wurtzite-structure GaN with 33.3% of its cation sites occupied by La, (0001) film, +1% epitaxial strain, one Ga32La16N48 SQS supercell by r²SCAN+rVV10 -> volume per cation site 28.43 Å³, c/a ratio 1.577, mean internal parameter u 0.3850, mean in-plane stress (positive if tensile) 1.8 GPa
Zn/Sn co-substituted wurtzite AlN with cation-site fractions of 12.5% Zn and 12.5% Sn, stress-free, Al36Zn6Sn6N48 SQS supercell, one configuration by r2SCAN meta-GGA (remark: the same calculation in r2SCAN+rVV10 missed its lab check) -> electromechanical coupling kt² 5.7 %